Calculated properties

At the DD-PBE0 on HSE06 geometries level, the Ga-H pair (Ga_Al–H_i) in wurtzite aluminum nitride (P6_3mc) (charge 0, spin 1/2, about Cs symmetry, nucleus: N with 4 Al at 1.88 to 1.93 Å and 1 H at 2.11 Å, 2.11 Å from the atom with the most spin) (remark: this charge is never the stable one) shows an isotropic part of the nitrogen-14 hyperfine tensor of 12.8 MHz, a ¹⁴N dipolar HFCC A_dip (A∥ = A_iso + 2A_dip) of 3.58 MHz, an e²Qq/h (¹⁴N) of 0.19 MHz and an atomic spin population (Voronoi partitioning) of 0.064 electrons.